First-principles data

Compound	Space group	Functional	Calculated minimum direct band gap [eV]
O4TiV	#12	r2SCAN+U	1.28